Calculated properties

| compound | space group | theory | remark | result |
|---|---|---|---|---|
| Ba2ScAsS3O3 | Fmm2, orthorhombic | GGA-PBEsol | - | harmonic mean of the directional hole effective masses 0.482 m_0; ω_max(Γ) of the simulation cell 662.2 1/cm |
| SrB2S4 | Cccm, orthorhombic | GGA-PBEsol | doubtful | harmonic mean of the directional hole effective masses 0.696 m_0 |
| Sc4Se3STe2 | C2, monoclinic | r²SCAN | - | harmonic mean of the directional hole effective masses 0.268 m_0 |
| Rb3KH4 | Cmmm, orthorhombic | GGA-PBEsol | doubtful | harmonic mean of the directional hole effective masses 0.868 m_0 |